Calculated properties

- Si2CGe (P3m1, No. 156), neutral Ge-on-C antisite (Ge(C)) (site 2 of 2), 32-atom cell, from the pure elements: DFT-PBE (remark: doubtful: it includes the strain energy of another functional's geometry) formation energy E_f 0.7 eV